First-principles data

V4CuAlC2 (P-6m2)
functional: r²SCAN
shear modulus: 101 GPa
Young's modulus: 258 GPa
Poisson ratio: 0.27
density: 5.71 g/cm³
hydrostatic bulk modulus: 189 GPa
universal anisotropy index: 0.02

MnCrS4 (C2/m)
functional: r2SCAN+rVV10
shear modulus: 26.5 GPa
Young's modulus: 67.5 GPa
Poisson ratio: 0.28
density: 3.72 g/cm³
hydrostatic bulk modulus: 43.5 GPa
universal anisotropy index: 2.3

KZnBe3F9 (P-6c2)
functional: r²SCAN
shear modulus: 23.9 GPa
Young's modulus: 62.3 GPa
Poisson ratio: 0.30
density: 2.79 g/cm³
hydrostatic bulk modulus: 52.9 GPa
universal anisotropy index: 0.02

La2O2(SO4) (C2/c)
functional: r²SCAN
shear modulus: 41.4 GPa
Young's modulus: 110 GPa
Poisson ratio: 0.33
density: 5.44 g/cm³
hydrostatic bulk modulus: 111 GPa
universal anisotropy index: 0.45
experimental value: density = 5.56 g/cm³ (directly measured density, not X-ray)

Zr2AgAl2 (P4/mbm)
functional: r²SCAN
shear modulus: 74.4 GPa
Young's modulus: 183 GPa
Poisson ratio: 0.23
density: 5.99 g/cm³
hydrostatic bulk modulus: 113 GPa
universal anisotropy index: 0.53

ScTa4Fe5 (P4/mmm)
functional: r²SCAN
shear modulus: 76.8 GPa
Young's modulus: 201 GPa
Poisson ratio: 0.31
density: 12 g/cm³
hydrostatic bulk modulus: 174 GPa
universal anisotropy index: 0.19

LaTe2 (P4/nmm)
functional: r2SCAN+rVV10
shear modulus: 28.0 GPa
Young's modulus: 72.4 GPa
Poisson ratio: 0.29
density: 6.86 g/cm³
hydrostatic bulk modulus: 58.5 GPa
universal anisotropy index: 0.24
experimental value: density = 6.82 g/cm³ (Fe2As structure)

YPd5P (P4/mmm)
functional: r²SCAN
shear modulus: 46.6 GPa
Young's modulus: 127 GPa
Poisson ratio: 0.36
density: 9.53 g/cm³
hydrostatic bulk modulus: 154 GPa
universal anisotropy index: 0.85

Ta4VB6 (Cmmm)
functional: r²SCAN
shear modulus: 224 GPa
Young's modulus: 538 GPa
Poisson ratio: 0.20
density: 12.3 g/cm³
hydrostatic bulk modulus: 297 GPa
universal anisotropy index: 0.08

Nb8Pd (Fmmm)
functional: r²SCAN
shear modulus: 51.8 GPa
Young's modulus: 142 GPa
Poisson ratio: 0.37
density: 8.90 g/cm³
hydrostatic bulk modulus: 183 GPa
universal anisotropy index: 0.29

SrPdTe (P-6m2)
functional: r2SCAN+rVV10
shear modulus: 27.2 GPa
Young's modulus: 71.3 GPa
Poisson ratio: 0.31
density: 6.76 g/cm³
hydrostatic bulk modulus: 58.7 GPa
universal anisotropy index: 0.47

Sc3Ru2PtGa3 (P-62m)
functional: r²SCAN
shear modulus: 36.9 GPa
Young's modulus: 101 GPa
Poisson ratio: 0.38
density: 8.11 g/cm³
hydrostatic bulk modulus: 133 GPa
universal anisotropy index: 0.59